DFT results

DFT (PBE) predicts that monoclinic Ga₄FeAgSe₈ (C2) has an a of 12.98 Å, a b-axis length of 5.485 Å and a cell length c of 10.92 Å.
PBE+D3(BJ) predicts that a Ti dopant on a Bi site (Ti_Bi) in rhombohedral BiSbTe₃ (R3m) (1 out of 7) has an a of 4.308 Å, a cell length c of 29.90 Å, an avg. dopant–NN distance (6 neighbors) of 2.851 Å and a volume change per atom of -1.359 %.
DFT (PBE) gives tetragonal TiBrCl (P4/nmm) an a of 4.579 Å, a cell length c of 6.455 Å, a theoretical density of 4.005 g/cm³, an average nearest-neighbor distance of 2.790 Å and a minimum interatomic distance of 2.766 Å.
DFT (PBEsol) predicts that a P dopant on an O site (P_O) (4-fold site) in trigonal ZnHgO₂ (P3m1) (1 out of 18) has an a of 3.373 Å, a cell length c of 5.922 Å, an avg. dopant–NN distance (4 neighbors) of 2.322 Å and a volume change per atom of 2.988 %.
DFT (PBEsol) predicts that tetragonal Ge₂SiN₄ (I4̄2d) has an a of 6.731 Å and a cell length c of 6.612 Å.
DFT (PBEsol) gives a Nb dopant on a Ti site (Nb_Ti) (site 1 of 2) in rhombohedral Ti₃ScN₄ (R3̄m) (8.33% Nb-doped) an a of 3.022 Å, a cell length c of 29.61 Å, an avg. dopant–NN distance (6 neighbors) of 2.154 Å and a volume change per atom of 0.866 %.
DFT (PBEsol) predicts that a Sn dopant on a Ga site (Sn_Ga) in cubic AlGa₃N₄ (P4̄3m) (8.33% Sn-doped) has an a of 4.509 Å, an avg. dopant–NN distance (4 neighbors) of 2.093 Å and a volume change per atom of 2.891 %.
DFT (PBEsol) gives HfZrCO (R3m) an a of 3.240 Å and a cell length c of 16.05 Å.
DFT (PBEsol) predicts that Si substituting for Ga in CuAu-ordered Ga2AsSb (P-4m2) (1 in 16) has an a of 4.185 Å, a cell length c of 5.903 Å, an avg. dopant–NN distance (4 neighbors) of 2.518 Å and a volume change per atom of 0.371 %.
DFT (PBEsol) predicts that an O dopant on a N site (O_N) (site 3 of 8) in monoclinic GeSi₅N₈ (Pm) (1 out of 16) has an a of 7.738 Å, a b-axis length of 2.925 Å, an avg. dopant–NN distance (3 neighbors) of 1.858 Å and a volume change per atom of 1.161 %.
PBE+D3(BJ) gives rhombohedral SbInSeTe₂ (R3m) an a of 4.189 Å, a cell length c of 28.73 Å, a theoretical density of 6.513 g/cm³, an average nearest-neighbor distance of 2.929 Å and an average spacing between adjacent layers of 9.576 Å.
PBE+D3(BJ) predicts that an As dopant on a S site (As_S) in trigonal TiS₂ (P3̄m1) (1 out of 18) has an a of 3.357 Å, a cell length c of 5.470 Å, an avg. dopant–NN distance (3 neighbors) of 2.573 Å and a volume change per atom of -0.874 %.
DFT (PBEsol) gives rhombohedral Al₂Zr₅C₃ (R3̄m) an a of 3.301 Å and a cell length c of 51.43 Å.
DFT-LDA gives rhombohedral AlGaIn₂As₄ (R3m) an a of 4.122 Å and a cell length c of 40.40 Å.
DFT (PBEsol) gives a Se dopant on a S site (Se_S) in greenockite (CdS) (1 out of 18) an a of 4.140 Å, a cell length c of 6.737 Å, an avg. dopant–NN distance (4 neighbors) of 2.617 Å and a volume change per atom of 0.744 %.
DFT (PBE) gives tetragonal Sr₂AsH (P4/mmm) (biaxially strained by -1% in the ordered crystal's own (001) plane) an a of 5.045 Å and a cell length c of 4.127 Å.